Calculated properties

Formula  Space group  Case  Method  Defect formation energy at mid-gap [eV]
AuBaSF  Cmme  sulfur on the fluorine site (S_F), under the most favorable growth conditions for the defect  r2SCAN with HSE06 band edges  0.94
Ag2GeO3  P212121  V on Ge's site, in equilibrium with the phases into which the crystal would decompose  r2SCAN with HSE06 band edges  0.40